DFT results

[r2SCAN] Ge3RuV12 in Pmmm: width of the hyperbolic region = 0.00 eV, mean imaginary part of the interband dielectric function from 800 to 2500 nm = 65
[r2SCAN] BaAu2GaSi in P4/nmm: width of the hyperbolic region = 0.00 eV, mean imaginary part of the interband dielectric function from 800 to 2500 nm = 27
[r2SCAN] TiNi9Sb2 in P4/mmm: width of the hyperbolic region = 0.00 eV, mean imaginary part of the interband dielectric function from 800 to 2500 nm = 49
[r2SCAN] CuScTi in P4/nmm: width of the hyperbolic region = 0.00 eV, mean imaginary part of the interband dielectric function from 800 to 2500 nm = 34
[r2SCAN] BaMg2Sn2Zn2 in R-3m: width of the hyperbolic region = 0.00 eV, mean imaginary part of the interband dielectric function from 800 to 2500 nm = 23
[r2SCAN] Ga3Pt4Y2 in Cmce: width of the hyperbolic region = 0.00 eV, mean imaginary part of the interband dielectric function from 800 to 2500 nm = 39
[r2SCAN] Ag6Ga2Y in P4/mmm: width of the hyperbolic region = 0.00 eV, mean imaginary part of the interband dielectric function from 800 to 2500 nm = 46
[r2SCAN] BaYTl2 in P4/mmm: width of the hyperbolic region = 0.00 eV, mean imaginary part of the interband dielectric function from 800 to 2500 nm = 22